First-principles data

| compound | space group | system | method | result |
|---|---|---|---|---|
| Sr₃Cu₂Fe₂O₅S₂ | I4/mmm, #139 | - | r²SCAN | unit cell dimension a 3.913 Å; unit-cell parameter c 26.47 Å; ρ 5.292 g/cm3; average nearest-neighbor distance ⟨dNN⟩ 2.217 Å; shortest Cu–neighbor distance in the first coordination shell 2.401 Å; maximum distance from Cu to its first-shell neighbors 2.401 Å |
| TaPt₆Sn | P4/mmm, #123 | (001) biaxial strain, ε = -4.5% | r²SCAN | unit cell dimension a 3.813 Å; unit-cell parameter c 8.474 Å; ρ 19.82 g/cm3; average nearest-neighbor distance ⟨dNN⟩ 2.696 Å; shortest Sn–neighbor distance in the first coordination shell 2.696 Å; maximum distance from Sn to its first-shell neighbors 2.935 Å |